Calculations on TaSiN3 [Cc, no. 9] with r2SCAN meta-GGA yield a density of 7.09 g/cm^3, an energy above the lowest-energy combination of other phases of 46 meV atom⁻¹ and a cohesive energy per atom of 6.63 eV atom⁻¹.
Calculations on AuSbO2 [Cmcm, no. 63] with r2SCAN+rVV10 yield a density of 9.58 g/cm^3, an energy above the lowest-energy combination of other phases of 351 meV atom⁻¹, a cohesive energy per atom of 3.90 eV atom⁻¹ and a density of states at the Fermi level of 0.20 per eV per atom.
Calculations on ZrNbMoN5 [Cmc21, no. 36] with r2SCAN meta-GGA yield a density of 5.50 g/cm^3, an energy above the lowest-energy combination of other phases of 66 meV atom⁻¹ and a cohesive energy per atom of 6.20 eV atom⁻¹.
Calculations on HfSnO4 [Pca21] with r2SCAN+rVV10 yield a density of 9.10 g/cm^3 and a cohesive energy per atom of 6.43 eV atom⁻¹.
Calculations on Ca2La6YNi3N9 [C2/m] with r2SCAN meta-GGA yield a density of 6.14 g/cm^3, an energy above the lowest-energy combination of other phases of 33 meV atom⁻¹, a cohesive energy per atom of 5.49 eV atom⁻¹ and a density of states at the Fermi level of 0.30 per eV per atom.
Calculations on Sr3NiO5 [P-1, no. 2] with r2SCAN+U yield a density of 5.20 g/cm^3, an energy above the lowest-energy combination of other phases of 33 meV atom⁻¹ and a density of states at the Fermi level of 0.15 per eV per atom.
Calculations on Ti2RhCu2Ge2Si2 [Pnma, no. 62] (NM calculation) with r2SCAN meta-GGA yield a density of 6.66 g/cm^3, a cohesive energy per atom of 4.84 eV atom⁻¹ and a density of states at the Fermi level of 0.305 per eV per atom.
With r2SCAN meta-GGA, we obtain for B4C [Cm, no. 8] a density of 2.54 g/cm^3, an energy above the lowest-energy combination of other phases of -42 meV atom⁻¹ and a cohesive energy per atom of 6.60 eV atom⁻¹. Experiment gives B4C (R-3m) a density of 2.5 g/cm³ (bulk ceramic). Experiment gives B4C (rhombohedral, R-3m) a cohesive energy of 6.36 eV per atom (atomization energy from thermochemical data at 298 K).
With r2SCAN+rVV10, we obtain for MgSbTe [Cm, no. 8] a density of 4.66 g/cm^3, an energy above the lowest-energy combination of other phases of 220 meV atom⁻¹ and a cohesive energy per atom of 2.84 eV atom⁻¹.
With r2SCAN meta-GGA, we obtain for CrIr2 [Cmcm, no. 63] a density of 17.69 g/cm^3, a cohesive energy per atom of 6.08 eV atom⁻¹ and a density of states at the Fermi level of 0.385 per eV per atom.
Calculations on Mg3Co4Ge3 [I4/mmm] with r2SCAN meta-GGA yield a density of 6.27 g/cm^3, an energy above the lowest-energy combination of other phases of 62 meV atom⁻¹, a cohesive energy per atom of 3.70 eV atom⁻¹ and a density of states at the Fermi level of 0.23 per eV per atom.
Calculations on Zr2SiN4 [P63/mmc, no. 194] with r2SCAN meta-GGA yield a density of 5.69 g/cm^3, an energy above the lowest-energy combination of other phases of 134 meV atom⁻¹ and a cohesive energy per atom of 6.53 eV atom⁻¹.
Calculations on CaFeN2 [Fdd2] with r2SCAN meta-GGA yield a density of 4.16 g/cm^3, a cohesive energy per atom of 4.64 eV atom⁻¹ and a density of states at the Fermi level of 0.25 per eV per atom.
With r2SCAN+rVV10, we obtain for FeSnAs [P-3m1, no. 164] a density of 7.02 g/cm^3, an energy above the lowest-energy combination of other phases of 35 meV atom⁻¹, a cohesive energy per atom of 3.87 eV atom⁻¹ and a density of states at the Fermi level of 0.42 per eV per atom.
Calculations on Cu3InO6 [R-3, no. 148] with r2SCAN meta-GGA yield a density of 6.01 g/cm^3, an energy above the lowest-energy combination of other phases of 238 meV atom⁻¹, a cohesive energy per atom of 3.81 eV atom⁻¹ and a density of states at the Fermi level of 0.19 per eV per atom.
With r2SCAN meta-GGA, we obtain for NiTi3N4 [P21/m] a density of 5.16 g/cm^3, a cohesive energy per atom of 6.13 eV atom⁻¹ and a density of states at the Fermi level of 0.306 per eV per atom.